Computed values

Within DFT-HSE06, the Ga–Ca complex (GaAl–CaAl) in aluminum nitride (charge 0, spin 1/2, about C1 symmetry, nucleus: Al with 4 N at 1.86 to 1.93 Å, 1.93 Å from the atom with the most spin) is found to have a ²⁷Al quadrupolar coupling constant of 9.03 MHz, an asymmetry parameter η of 0.22, a net spin within the atom's Voronoi cell of -0.001 electrons, an atomic s spin population ρ_s (PAW sphere) of -0.003 electrons, a p contribution to the site's PAW-sphere spin magnetisation of -0.005 electrons and a d contribution to the site's PAW-sphere spin magnetisation of 0.003 electrons.